Calculated properties

Ba2AuCu2 (R-3m) by DFT-r2SCAN -> orientationally averaged unscreened plasma frequency 2.923 eV, Drude plasma frequency for light polarized in the basal plane 3.323 eV, free-carrier plasma energy in the c direction 1.883 eV, orientation-averaged ρλ product 26.16 10⁻¹⁶ Ω m², resistivity–mean free path product in the basal plane 21.74 10⁻¹⁶ Ω m², ρ × λ parallel to the c axis 44.12 10⁻¹⁶ Ω m²
Rh2PtInB (P4/mmm, #123) by DFT-r2SCAN -> orientationally averaged unscreened plasma frequency 1.641 eV, Drude plasma frequency for light polarized in the basal plane 1.733 eV, free-carrier plasma energy in the c direction 1.440 eV, orientation-averaged ρλ product 71.78 10⁻¹⁶ Ω m², resistivity–mean free path product in the basal plane 63.46 10⁻¹⁶ Ω m², ρ × λ parallel to the c axis 97.30 10⁻¹⁶ Ω m²